Computed values

crystal	space group	functional	ε′(633 nm)	absorptive part ε2 of the complex permittivity for 633 nm light
monoclinic SrPdGa11	C2/m	DFT (r2SCAN)	-28	34
cubic HfNbZn4	F-43m	DFT (r2SCAN)	1.9	18
orthorhombic Sc3Mg4Pd4	Immm	DFT (r2SCAN)	-10	10
CoIr2	Immm	DFT (r2SCAN)	-11	41
orthorhombic LaCu3	Pmmn	DFT (r2SCAN)	-9.7	12
orthorhombic Sc6NiRu5	Immm	DFT (r2SCAN)	2.3	10
orthorhombic Hf3Ni2Ir	Cmmm	DFT (r2SCAN)	0.18	14
tetragonal HfTi2Ru	P4/mmm	DFT (r2SCAN)	3.2	26
cubic LaYPd4	F-43m	DFT (r2SCAN)	-5.0	19
monoclinic RhIr2Te6	C2/m	DFT (r2SCAN)	16	18
ErAuPb	F-43m	DFT (r2SCAN)	14	33
monoclinic Y4Ge5Si2	P2/m	DFT (r2SCAN)	-5.4	24
NbPt6Sn	P4/mmm	DFT (r2SCAN)	11	31
tetragonal YAgAu	P4/nmm	DFT (r2SCAN)	2.8	17
Pd5PtAu6	Immm	DFT (r2SCAN)	-8.1	16
Ag5Zn2Ga4	C2/m	DFT (r2SCAN)	-18	28
tetragonal Zr2NiRu	P4/mmm	DFT (r2SCAN)	2.0	18
tetragonal La2Au3ZnAl4	P-4m2	DFT (r2SCAN)	-0.38	14
UHfN2	R-3m	DFT (r2SCAN)	-4.0	10
monoclinic LaCF	C2/m	DFT (r2SCAN)	1.8	2.5
tetragonal SrCu2AlSe4	I-42m	DFT (r2SCAN)	5.9	2.7
La3ZrN4	Cmmm	DFT (r2SCAN)	4.9	2.8
tetragonal TaZn2Ga4	I4/mmm	DFT (r2SCAN)	1.9	10
tetragonal Ti4Co4Ge7	I4/mmm	DFT (r2SCAN)	4.2	16
orthorhombic SrAgGa2Ge	Imm2	DFT (r2SCAN)	6.4	21
hexagonal SrGaGe	P-6m2	DFT (r2SCAN)	6.5	8.1
orthorhombic TiNbB3	Cmcm	DFT (r2SCAN)	3.3	21
orthorhombic ScCoSi3	Cmmm	DFT (r2SCAN)	10	14
tetragonal WPdPt14	P4/mmm	DFT (r2SCAN)	-24	28
tetragonal Mg2Pd9Bi	P4/mmm	DFT (r2SCAN)	-7.5	26
orthorhombic BaZnSn2	Cmcm	DFT (r2SCAN)	3.2	17
cubic DyPt4In	F-43m	DFT (r2SCAN)	8.1	26